Computed values

crystal & symmetry & system & method & remark & result & experiment \\
\hline
Mg3MnO4 & Pmmm & +1.6% biaxial strain in the (010) plane, other dimensions held & hybrid DFT (HSE06) & - & calculated band-gap energy 3.7 eV & - \\
AuIn2 & Pnma & +1% biaxial strain in the (010) plane & PET-MAD-S 1.6 (machine-learned potential) & - & E$_{strain}$ 0.976 meV/atom; mean biaxial stress (tension positive) 0.682 GPa & - \\
YZnPb & P6$_3$/mmc & - & TM & - & DOS within ~0.4 eV of E$_F$ 0.206 states/eV per atom & - \\
ordered Zn$_{0.5}$Cd$_{0.5}$Se & R3m & - & Stillinger-Weber (force field) & - & G$_{VRH}$ 29.99 GPa; E$_{VRH}$ 77.16 GPa; stiffness matrix element C11 112.6 GPa; stiffness matrix element C12 42.92 GPa; stiffness matrix element C13 34.58 GPa; stiffness matrix element C33 95.83 GPa & - \\
ThRhAs & F-43m & - & hybrid DFT (HSE06) & - & calculated band-gap energy 1.2 eV & - \\
MgAgGaSe$_3$ & Cm & - & DFT (r2SCAN) & - & bulk modulus B 54 GPa & - \\
Li$_3$WO$_3$H$_3$ & R3 & - & DFT (r2SCAN) & doubtful & conduction-band effective mass 4.17 m0 & - \\
Y2Ir6B & Fm-3m & +2% biaxial strain in the (001) plane, other dimensions held & hybrid DFT (HSE06) & - & DOS within ~0.2 eV of E$_F$ 0.351 states/eV per atom; E$_{strain}$ 20.35 meV/atom; mean biaxial stress (tension positive) 10.21 GPa & - \\
RhNi4 & I4/mmm & - & hybrid DFT (HSE06) & - & magnetic moment per atom 0.9 Bohr magnetons per atom & - \\
Ti$_4$NiRh & P4/mmm & - & SevenNet-0 (machine-learned potential) & - & lowest q = 0 optical phonon frequency ν$_{opt}$ (minus sign if imaginary) 72.04 cm^-1 & - \\
tribromofluoromethane & Pnma & at 6 GPa & HSE06+D3 & - & a 7.618 Å; unit-cell parameter b 8.947 Å; cell parameter along the c axis 5.956 Å; density 4.430 g/cm3; mean NN distance 1.682 Å & - \\
tetragonal CaTiO3 & I4/mcm & -0.75% uniaxial strain along [110] & GW (G₀W₀@HSE06) & - & calculated band-gap energy 4.4 eV & unstrained CaTiO3 (Pnma): band gap = 3.4 eV (ceramic, approximate) \\
CaCuFeGe$_2$ & I$\bar{4}$m2 & (001) plane strained biaxially by -1.2% & DFT-PBEsol & not the ground state & a 4.007 Å; cell parameter along the c axis 10.37 Å; density 6.080 g/cm3; mean NN distance 2.534 Å; smallest first-neighbour distance of calcium 3.113 Å; longest Ca–neighbour distance in the first coordination sphere 3.276 Å & - \\
W$_6$Cu$_7$ & R$\bar{3}$m & - & r2SCAN+SOC & - & DOS within ~0.4 eV of E$_F$ 0.656 states/eV per atom & - \\
ordered V$_3$Al$_{0.5}$Ga$_{0.5}$ & Amm2 & - & DFT (LDA) & - & DOS within ~0.2 eV of E$_F$ 0.772 states/eV per atom & - \\
NaAuH2S2 & Pm & on the lattice of NaAgH2S2 & DFT (r2SCAN) & - & conduction-band effective mass 0.24 m0 & - \\
Mg$_2$Zn$_2$S$_2$TeSe & Pm & - & hybrid DFT (HSE06) & - & density 3.832 g/cm3; mean NN distance 2.455 Å; a 6.738 Å; unit-cell parameter b 4.070 Å; cell parameter along the c axis 7.111 Å; β (conventional cell) 90.30 degrees & - \\
ZnGeSe$_3$ & R$\bar{3}$ & - & DFT (r2SCAN) & - & volume per atom 23 Å^3/atom & - \\
HfTiC & P4/nmm & - & PET-MAD-S 1.6 (machine-learned potential) & without LO-TO splitting & highest optical phonon frequency at Γ 468 cm^-1 & - \\
V$_6$Cu$_3$Ag & Amm2 & - & DFT (r2SCAN) & - & a 4.302 Å; unit-cell parameter b 4.301 Å; cell parameter along the c axis 14.22 Å; density 7.625 g/cm3; mean NN distance 2.546 Å; smallest first-neighbour distance of silver 2.556 Å & - \\
boron monosulfide & Fmm2 & at the lattice parameters of BSe & hybrid DFT (HSE06) & - & calculated minimum direct band gap 3.609 eV; median energy of optical transitions 7.676 eV & - \\
infinite-layer LaNiO$_2$ & - & [001] axis strained uniaxially by +0.8% & optPBE-vdW & doubtful & volume per atom 13 Å^3/atom & - \\
Zn3SSeTe & Imm2 & -1.5% uniaxial strain along [010] & DFT-PBEsol & - & volume per atom 23 Å^3/atom & - \\
NbCr$_2$Se$_5$S & Cm & [010] axis strained uniaxially by +0.5% & rev-vdW-DF2 & - & magnetic moment per atom 0.5 Bohr magnetons per atom & - \\
MoPd$_{12}$ & Im$\bar{3}$ & - & DFT (r2SCAN) & without LO-TO splitting & highest optical phonon frequency at Γ 222 cm^-1 & - \\
TaIr$_2$Al$_5$ & I4/mmm & - & hybrid DFT (HSE06) & - & DOS within ~0.2 eV of E$_F$ 0.087 states/eV per atom; G$_{VRH}$ 112.0 GPa; E$_{VRH}$ 276.8 GPa; stiffness matrix element C11 330.8 GPa; stiffness matrix element C12 113.1 GPa; stiffness matrix element C13 103.9 GPa & - \\
CdAl$_2$SnO$_6$ & P$\bar{3}$m1 & (0001) plane strained biaxially by +1% & rev-vdW-DF2 & - & E$_{strain}$ 0.945 meV/atom; mean biaxial stress (tension positive) 0.929 GPa & - \\
Co2Cu7 & P-31m & - & DFT-PBEsol & doubtful & MCA energy (positive for easy-axis anisotropy) -0.051 meV/atom; MCA energy density (+ easy axis, − easy plane) -0.731 MJ/m³ & - \\
RbCaH3 & Pm-3m & +1.6% biaxial strain in the (001) plane & GW (G₀W₀@PBE) & - & calculated minimum direct band gap 5.858 eV & - \\
Y$_4$CoCuS$_2$ & Amm2 & - & DFT (r2SCAN) & - & volume per atom 21 Å^3/atom & - \\
RbKBa$_2$Sb$_2$ & P$\bar{6}$m2 & - & SevenNet-l3i5 (machine-learned potential) & - & G$_{VRH}$ 8.34 GPa; E$_{VRH}$ 21.91 GPa; stiffness matrix element C11 33.13 GPa; stiffness matrix element C12 18.69 GPa; stiffness matrix element C13 10.44 GPa; stiffness matrix element C33 32.72 GPa & - \\
TaIr$_3$Ga$_2$ & P4/mmm & at 5 GPa & DFT (r2SCAN) & - & DOS within ~0.2 eV of E$_F$ 0.252 states/eV per atom; G$_{VRH}$ 128.1 GPa; E$_{VRH}$ 335.2 GPa; stiffness matrix element C11 490.5 GPa; stiffness matrix element C12 168.4 GPa; stiffness matrix element C13 219.8 GPa & - \\